Calculated properties

HSE06 run on Mg2Bi3As (space group C2) finished: formation energy = -0.2 eV per atom
r2SCAN run on AlB2-type BaGa2 finished: volume = 29 Å³ per atom